DFT results

PBE0-D3(BJ) gives the gas-phase reaction TeH(iPr) → TeH + iPr a reactant Te-C distance to the leaving group of 2.171 angstrom, a total WMBO to the leaving ligand of 0.95, a reciprocal of the compliance constant of the bond that breaks of 186 N/m, a total Bader charge of the departing ligand in the reactant complex of -0.13 e and an electronic bond dissociation energy without fragment relaxation of 262 kJ/mol.
ωB97X-D3(BJ) predicts that the gas-phase abstraction Ir(EtCp)(cod) + H → Ir(cyclo[CH2CH2CHCHCH2CHCHCH])(EtCp) + H2 (cod: 1,5-cyclooctadiene) has a Δ_rS(298 K, 1 bar) of 26.1 J/(mol K) and a zero-point vibrational energy contribution to the heat of reaction of -11.7 kJ/mol.
DFT (r2SCAN) gives the fluorine-oxygen pair (F_i–O_i) in diamond cubic silicon (space group Fd-3m, No. 227) (charge +1, C1 but nearly Cs symmetry, local vibrational mode: the 3rd highest of 3, mainly a stretch of Si-F) a KE(defect F)/KE(mode) of 0.68, a squared amplitude of the normalized mass-weighted eigenvector on a Si atom 1.61 Å from the defect O of 0.25 and a displacement angle θ relative to ⟨111⟩ (defect F) of 17 deg.
hybrid DFT (HSE06) predicts that polar orthorhombic ZrO2 with Ce substituting for 18.8% of the cations (σ = 0, single SQS configuration, Zr26Ce6O64) (remark: not checked against measurements) has a theoretical band-gap energy (counting any defect levels) of 3.93 eV.
transition-state theory on rev-vdW-DF2//r2SCAN+rVV10 predicts that the reaction O-[C4H12NSi]* + MoCl5 → O-MoCl4* + [C4H12NSi]Cl at a full inhibitor layer of bis(dimethylamino)dimethylsilane (bound by SiMe2(NMe2)2 + H* → SiC4H12N* + C2H7N; 1.4 per nm²), less one molecule per cell, on Cu2O(100) slab with 5.6 bridge-bonded OH per nm² (native Cu oxide model) (in-plane cell area 1.43 nm², pressure of the gas 10 Pa) (remark: not checked against measurements; with estimated vibrations) has a log10 k_fwd (k_fwd in s⁻¹, adsorbed reactant) at 400 °C of -7.1.
r2SCAN+rVV10 gives the band of the Al-As stretch of AsH bonded to Al and C (mixed with the motion of the slab's own bonds; one mode per cell) at the reacting site after the step AsH2C(CH3)3(g) → AsHC(CH3)3* + H* (at two bonded surface atoms (bare Al and bare As)) on clean AlAs(110) (simulation cell of 1.4 nm²) (remark: the product may have lower forms) an ω_harm of 366 1/cm and a harmonic band position after H → D exchange of 365 1/cm.
DFT (r2SCAN) gives an O atom (bonded to 3 In and 1 Zn at 2.07 to 2.44 Å) in amorphous In-Ga-Zn oxide (In:Ga:Zn = 3:2:1) (defect-free, quenched sample 2) (remark: such values missed their lab check; a learned potential made the glass) an oxygen-17 quadrupolar coupling C_Q of 2.92 MHz and an electric field gradient asymmetry parameter of 0.10.
ωB97M-V//r2SCAN+rVV10 gives the reaction Ga(C2H5)3(g) → Ga(C2H5)2* + C2H5* (dissociative adsorption; Ga(C2H5)2 goes to the P atom and C2H5 to the In atom) at the two atoms of one dimer (bare In and bare P) on bare InP(001)(2×4) mixed-dimer surface (surface supercell of 2.77 nm²) (remark: not checked against measurements) a reactant adsorption energy (negative if bound) of -1.12 eV and a ΔE_rxn from the separated reactants to the product of -1.42 eV.